Computed values

Compound  Case  Functional  Remark  Shortest Mg-O bond distance [Å]  Largest bond length d(Mg–O) [Å]  Shortest Mg–F bond length to the adsorbate [Å]  Longest surface–adsorbate Mg–F bond [Å]
bare (100) face of MgO  surface Mg atom (bonded to 4 O, and to 2 F of the adsorbate; 0.2 Å above the adsorbate-free surface's top heavy atom) beside reacted F2 (split into 2 × F (on Mg)), coverage = 0.71/nm2  r2SCAN+rVV10  other products may be lower  2.05  2.30  1.97  2.26